First-principles data

Formula; Space group; Case; Method; Remark; Result; experimental value
orthorhombic silicon diphosphide; Pnma; atomically thin sheet, 3 layers; r2SCAN+D3(BJ); -; "mean nearest-neighbour distance 2.244 Å; distance between the outermost atomic planes 19.70 Å; average layer-to-layer distance 7.065 Å"; -
RbZn4As3; P4/mmm; neutral arsenic monovacancy (V_{As}) (8-fold site), 32-atom cell, from the pure elements; GGA-PBEsol; -; ΔEf 1.46 eV; -
Sn2BiSb3Te8; Cm; neutral tellurium monovacancy (V_{Te}) (site 5 of 8), 42-atom cell, from the pure elements; rVV10; -; ΔEf 1.57 eV; -
calcium disulfide (CaS2); Immm; -; MACE-MPA-0 (machine-learned potential); -; bulk modulus B0 46 GPa; -
RhCoP; P4/nmm; -; PET-OMat-S (machine-learned potential); -; formation energy -0.65 eV per atom; -
(101)-oriented Zr2Ta2Rh surface; I4/mmm; 13.0 Å film; r²SCAN; -; near-Fermi-level density of states (DOS, window half-width ≈ 0.2 eV) 0.903 states/eV per atom; -
(110)-oriented ordered Ba2.5Ca0.5Mg2 surface; P4/mmm; 12.2 Å film; GGA-PBEsol; -; near-Fermi-level density of states (DOS, window half-width ≈ 0.2 eV) 1.226 states/eV per atom; -
SrBe2PAs; I4mm; (100) surface, 3.7 Å film; GGA-PBEsol; doubtful: the cells may differ in a second way, such as a distortion that only some of them made, so their differences needn't come from the stated change; ionization energy 4.50 eV; -
BaZn3Ga; I4mm; neutral zinc monovacancy (V_{Zn}) (4-fold site), 25-atom cell; GGA-PBEsol; -; near-Fermi-level density of states (DOS, window half-width ≈ 0.4 eV) 0.556 states/eV per atom; -
Pt4Pd5Zn4; I4/m; (110) surface, 13.7 Å film; HSE; doubtful: it includes the strain energy of another functional's geometry; surface formation energy 1.75 J m⁻²; -
fergusonite yttrium tantalate; C2/c; bromine dopant on an oxygen site (Br_{O}) (3-fold site), 1 in 16; LAK; doubtful: differences from other cells or methods may come from unequal k-meshes, smearings or other settings; maximum local spin moment 0.523 μ_B; -
PbSnS2; R3m; germanium dopant on a tin site (Ge_{Sn}), 1 in 7; MS-B86bl; -; "theoretical max. energy gap near EF 0.608 eV; theoretical gap between the highest occupied and lowest unoccupied levels 0.608 eV"; undoped PbSnS2 (Pnma): optical gap 1.05 eV
(010)-oriented Ag2SnSe3 surface; Fdd2; 12.8 Å film; r²SCAN; -; E_vac − E_CBM 4.85 eV; -
Cd5Hg3Se6Te2; P1; bismuth dopant on a tellurium site (Bi_{Te}) (next to 2 Cd and 2 Hg), 1 in 4; TM; -; theoretical gap between the highest occupied and lowest unoccupied levels 0.000 eV; -
TlFeBr4; Pnna; (001) surface, 10.1 Å film; r²SCAN; not the ground state; ionization energy 7.08 eV; -
(110)-oriented LiTlHgTe2 surface; C2/m; 8.6 Å film; rev-vdW-DF2; -; ionization energy 4.92 eV; -